With r²SCAN+rVV10, we obtain for AsH3 adsorbed on bare Ni(111) (coverage 1.20 per nm², intact) (remark: at best metastable, as a reacted form is lower in r2SCAN+rVV10) a d_min(As_ads-Ni_surf) of 2.26 Å and a largest As-H bond length change upon adsorption of -0.006 Å.